According to r2SCAN+rVV10, the band of the O-H stretch of weakly hydrogen-bonded OH bonded to Si (2 modes per cell) at the reacting site before the step Zn-O-H* + HfCl4 → Zn-O-HfCl3* + HCl (earlier: ZnMe2 binds at O-H and loses Me as CH4, then H2O replaces the grafted group's Me with OH, releasing CH4) on α-cristobalite SiO2(101) with 4.9 single silanols per nm² (1.6 nm² cell) (remark: such values missed their lab check in r2SCAN+rVV10) has a harmonic wavenumber (intensity-weighted mean) of 3691 cm-1 and a harmonic wavenumber with D in place of H of 2688 cm-1.